compound; symmetry; case; theory; remark; Marcus barrier for hole capture in charge state 0 [eV]
h-BN; P63/mmc; Si on B's site, net spin 0 μB at charge +1 and 1 μB at charge 0; HISS; "other motions may carry the capture; one vibration describes it poorly; from an extrapolated curve; such barriers missed their lab check, and real ones can be far lower"; 0.31